{"formula": "Co3 Nb1 O8", "sg": "Cc, no. 9", "xc": "r²SCAN+U", "electron DOS effective mass [m_e]": 8.4, "conduction band effective density of states Nc at room temperature [cm^-3]": 6.1e+20, "E(next same-spin CB) − E(lowest CB) [eV]": 0.08, "hole effective mass mh* [m_e]": 4.8, "m*_DOS,h [m_e]": 6.8, "NV (300 K) [cm^-3]": 4.4e+20}
{"formula": "FrPbSb", "sg": "C2/m", "xc": "r²SCAN+rVV10", "onset of interband transitions [eV]": 0.66, "solar absorptivity of the opaque material [%]": 65, "visible transmittance T_vis at a film thickness of 10 nm [%]": 38, "hyperbolic spectral bandwidth Δ(ħω) [eV]": 0.00, "mean imaginary part of the interband dielectric function from 800 to 2500 nm": 3.5}
{"formula": "Al1 Mg1 Ni1 Ru1", "sg": "F-43m, no. 216", "xc": "r2SCAN meta-GGA", "cell volume per atom [Å^3/atom]": 13.2}
{"formula": "Cu1 S3 Sc1 Sn1", "sg": "Cmcm, no. 63", "xc": "r2SCAN meta-GGA", "n(S 3p) per atom summed over filled states": 4.8, "mean energy of the filled sulfur 3p states measured from the valence band edge [eV]": -3.44}
{"formula": "HfMoC2", "sg": "R3m", "xc": "r2SCAN meta-GGA", "g(EF) [per eV per atom]": 0.024}
{"formula": "Ge1 Rh3 Y2", "sg": "P6_3/mmc, no. 194", "xc": "r2SCAN meta-GGA", "calculated Eg [eV]": 0.00}
{"formula": "Ag6 Cu1 Zn5", "sg": "Immm, no. 71", "xc": "r2SCAN meta-GGA", "mean imaginary part of the interband dielectric function from 800 to 2500 nm": 8.0}
{"formula": "Ga12 Hf1 Y3", "sg": "P4/mmm, no. 123", "xc": "r2SCAN meta-GGA", "ε1 at 633 nm": -12, "imaginary part of the dielectric function at 633 nm": 30}